Formula & Space group & Functional & Result \\
\hline
Ca2ZnH3O3F3 & Cm & SevenNet-0+D3(BJ) (machine-learned potential) & Hill-averaged shear modulus G$_H$ 11.34 GPa; Young's modulus (Voigt–Reuss–Hill average) 30.65 GPa; ω$_{max}$(Γ) of the simulation cell 3214 cm⁻¹; ν$_H$ 0.351; longitudinal sound speed in the polycrystalline material 4.289 km s⁻¹; transverse wave speed c$_T$ in a polycrystalline solid 2.055 km s⁻¹ \\
RbBa$_2$TlI$_6$ & R3, no. 146 & PET-MAD-S 1.6 (machine-learned potential) & Hill-averaged shear modulus G$_H$ 2.49 GPa; Young's modulus (Voigt–Reuss–Hill average) 6.97 GPa; C$_{11}$ 16.46 GPa; C$_{12}$ 12.73 GPa; C$_{13}$ 9.64 GPa; C$_{33}$ 12.00 GPa \\
ZnY$_3$N & Pmmm, no. 47 & PET-OMat-S (machine-learned potential) & Hill-averaged shear modulus G$_H$ 28.57 GPa; Young's modulus (Voigt–Reuss–Hill average) 74.67 GPa; ν$_H$ 0.307; longitudinal sound speed in the polycrystalline material 4.410 km s⁻¹; transverse wave speed c$_T$ in a polycrystalline solid 2.329 km s⁻¹; Debye temperature from elastic wave velocities 277.4 K \\
RbK3Zn2Se4 & #8 & MACE-MPA-0+D3(BJ) (machine-learned potential) & Hill-averaged shear modulus G$_H$ 8.77 GPa; Young's modulus (Voigt–Reuss–Hill average) 23.66 GPa; ω$_{max}$(Γ) of the simulation cell 220.4 cm⁻¹; E$_{mix}$ (ref. K$_2$ZnSe$_2$ and Rb$_2$ZnSe$_2$, both Ibam) 2.537 meV per atom; ν$_H$ 0.349; longitudinal sound speed in the polycrystalline material 3.206 km s⁻¹ \\